Simulation summary

Formula; Space group; System; Method; Remark; Result
Ti4CoAl3; Cm, No. 8; -; r2SCAN; -; DOS near E_F (about ±0.2 eV) 0.874 states/eV per atom
C12H36Cl12O6S6Tc3; P-1, No. 2; at 3 GPa; rVV10; -; average volume per atom 11.4 Å3/atom
Ru4CoPtAl6; P4/mmm, No. 123; -; SCAN; -; DOS near E_F (about ±0.4 eV) 0.551 states/eV per atom
MgAg2MoSe4; I-4, No. 82; -; r2SCAN; not the ground state; theoretical E_gap 0.76 eV
Sc3CoPt2; P4/mmm; -; r2SCAN; -; "DOS near E_F (about ±0.2 eV) 0.396 states/eV per atom; spin polarization ratio near the Fermi energy 29.76 %; maximum spin magnetic moment on a single atom 1.497 μB"
Ruddlesden–Popper Ba3Hf2S7; I4/mmm, No. 139; -; r2SCAN; -; E_f -2.21 eV/atom
LaMn2SiGeC; P4mm; -; r2SCAN; -; incompressibility 95 GPa
Cr4CP3; C2, No. 5; at 4 GPa; PBEsol; -; average volume per atom 10.5 Å3/atom
SrCaAu2Ga2; P-3m1, No. 164; -2% uniaxial strain along [0001]; r2SCAN; -; "lattice constant a 4.585 Å; lattice parameter c 7.576 Å; ρ 7.959 g/cm^3; average nearest-neighbor distance ⟨d_NN⟩ 2.851 Å; distance from calcium to the closest atom in its first coordination shell 3.120 Å; maximum first-shell bond length around calcium 3.122 Å"
Hf4Se3Te5; -; sheet, +1.5% biaxial strain in its plane; PBEsol; -; ionisation energy 4.82 eV
MnCo2Pt5Ni2; P2/m, No. 10; -; SevenNet-0 (machine-learned potential); without LO-TO splitting; highest optical phonon frequency at Γ 218 cm^-1
In2Ga2Sb3As; R3m, No. 160; -; r2SCAN+rVV10; doubtful: it includes the strain energy of another functional's geometry; E_f -0.18 eV/atom